DD-PBE0 on HSE06 geometries predicts that the complex formed by F on the O site and Al on the La site in hexagonal La₂O₃ (charge 0, spin 1/2, on the O site with 6 La at a mean 2.73 Å, about C1 symmetry, nucleus: La with 7 O at 2.33 to 2.74 Å, 6.68 Å from the atom with the most spin) (remark: the cell is far too small for this state) has a net spin on the atom (in its Voronoi cell) of 0.005 electrons. r2SCAN on HSE06 geometries predicts that the complex formed by Sn on the In site and C on the O site in cubic In₂O₃ (charge 0, spin 1/2, on the In site with 6 O at a mean 2.18 Å, about C1 symmetry, nucleus: Sn with 5 O at 2.09 to 2.16 Å and 1 C at 2.12 Å, part of the defect, 2.12 Å from the atom with the most spin) has a net spin on the atom (in its Voronoi cell) of -0.002 electrons. DD-PBE0 on HSE06 geometries gives the complex formed by Be in an interstitial position and Mn on the Ga site in GaN (charge +2, spin 2, about Cs symmetry, nucleus: Ga with 4 N at 1.92 to 1.95 Å, 3.24 Å from the atom with the most spin, mean of 2 alike) a net spin on the atom (in its Voronoi cell) of 0.013 electrons. HSE predicts that Ge on Al's site next to a vacancy of N in wurtzite AlN (P63mc) (charge -1, spin 1/2, about Cs symmetry, nucleus: Al with 4 N at 1.86 to 1.90 Å, 5.27 Å from the atom with the most spin, mean of 2 alike) (remark: this charge is never the stable one) has a net spin on the atom (in its Voronoi cell) of 0.007 electrons, a net s spin on the atom (in its PAW sphere) of 0.002 electrons, a net p spin on the atom (in its PAW sphere) of 0.003 electrons and a net d spin on the atom (in its PAW sphere) of 0.002 electrons. HSE gives the complex formed by N on the O site and Cl on the O site in m-ZrO₂ (charge -1, spin 1/2, on the O site with 4 Zr at a mean 2.21 Å and the O site with 3 Zr at a mean 2.09 Å, about C1 symmetry, nucleus: Zr with 7 O at 2.06 to 2.30 Å, 5.56 Å from the atom with the most spin) a net spin on the atom (in its Voronoi cell) of 0.005 electrons, a net s spin on the atom (in its PAW sphere) of 0.001 electrons and a net d spin on the atom (in its PAW sphere) of 0.003 electrons. PBEsol on HSE06 geometries predicts that the complex formed by Ni in an interstitial position and a substitutional B dopant in Si (charge 0, spin 1/2, about Cs symmetry, nucleus: Si with 4 Si at 2.36 to 2.38 Å, 2.93 Å from the atom with the most spin, mean of 2 alike) (remark: another electronic state than HSE06's) has a net spin on the atom (in its Voronoi cell) of 0.005 electrons. DD-PBE0 on HSE06 geometries predicts that the complex formed by a missing Y atom and Zr on the Y site in cubic Y₂O₃ (charge -1, spin 1/2, on the Y site with 6 O at a mean 2.28 Å and the Y site with 6 O at a mean 2.28 Å, about C1 symmetry, nucleus: Y with 6 O at 2.23 to 2.32 Å, 2.3 Å from the atom with the most spin) (remark: this charge is never the stable one) has a net spin on the atom (in its Voronoi cell) of -0.006 electrons. DD-PBE0 on HSE06 geometries gives W on the Hf site in ferroelectric orthorhombic HfO₂ (charge -2, spin 1, about C1 symmetry, nucleus: Hf with 7 O at 2.06 to 2.21 Å, 3.45 Å from the atom with the most spin) (remark: this charge is never the stable one; the electron may be partly the host's own) a net spin on the atom (in its Voronoi cell) of 0.003 electrons.